Calculations on a neutral N vacancy (next to 3 Ga and 1 Sc) in InGa3ScAlN6 in R3 (24-atom cell, from the pure elements) with PBEsol yield a defect formation energy of 3.30 eV. Calculations on a neutral silver-on-aluminum antisite in AlAg2BaSe4 in I222 (32-atom cell, from the pure elements) with SCAN+rVV10 (remark: doubtful: it includes the strain energy of another functional's geometry) yield a defect formation energy of 3.81 eV.